Calculated properties

The point defect B$_{C}$ (next to 6 Nb) in TiNbCAs [P$\bar{3}$m1] (1 out of 8) was studied in PET-MAD-S 1.6 (machine-learned potential), where its substitution energy equals -0.25 eV.
Within DFT (PBEsol), the point defect Ti$_{Ta}$ in Ta$_2$W$_3$Mo$_2$ [C2/m] (1 out of 8) is found to have a substitution energy of 0.10 eV.
Hf$_2$TaAlC$_3$ [R3m] was studied in DFT (r2SCAN), where its density of states within about 0.4 eV of the Fermi level equals 0.322 states/eV per atom.
La$_2$Ni$_2$O$_5$ [P4$_2$/m] was studied in DFT (PBEsol), where its bulk modulus equals 147 GPa.
MnFe$_3$Ni$_2$ (110) [P4mm] (slab thickness = 4.0 Å) was studied in HSE12s, where its computed band gap equals 0.00 eV.
Ba2LaTaO6 [R-3] was studied in OFR2, where its computed widest gap near the Fermi level equals 3.755 eV and its computed gap between filled and empty levels equals 3.755 eV.
The point defect V$_{La}^{0}$ (20-fold site) in La$_3$Pt$_7$Ag$_2$ [C2/m] (relative to the pure elements, supercell of 36 atoms) was studied in optPBE-vdW (remark: doubtful: it includes the strain energy of another functional's geometry), where its formation energy equals 2.61 eV.
A neutral Ga-on-Au antisite (site 4 of 4) in MgAu8Ga2 [P-1] (33-atom cell, from the pure elements) was studied in N12 (remark: doubtful: it includes the strain energy of another functional's geometry), where its formation energy equals 0.10 eV.